Calculated properties

- hydroxylated hexagonal La2O3(0001) with a surface OH concentration of 10.0 × 10¹⁴ cm⁻², F atom (in F5W; bonded to W; F-W 1.90 Å; one of 2 alike) of the adsorbed product of the step O-H* + WF6 → O-WF5* + HF, 0.83 nm⁻² coverage: r2SCAN ΔSCF on r2SCAN+rVV10 geometries (remark: not checked against measurements; one of several forms of this termination; the surface is metastable, as it has a lower form; the product may have lower forms) F 1s CLS in the initial-state approximation, relative to F bonded to W in isolated WF6 molecules -4.44 eV